First-principles data

formula & case & method & remark & E$_B$(Zn 2p3/2) − E$_B$(substrate Zn 2p3/2) [eV] \\
\hline
adsorbate-free wurtzite-type ZnO(10-10) & surface Zn atom (bonded to 3 O, and to S of the adsorbate; level with the adsorbate-free surface's top heavy atom) beside intact adsorbed EtSH, coverage = 0.75/nm2 & PBEsol ΔSCF on r²SCAN+rVV10 geometries & its lab check passed, but had no case like this; at best metastable, as a reacted form is lower & 0.36 \\